Formula, Space group, Functional, Density of states within about 0.2 eV of the Fermi level [states/eV per atom]
monoclinic TiVMoSi6, P2, LDA, 0.406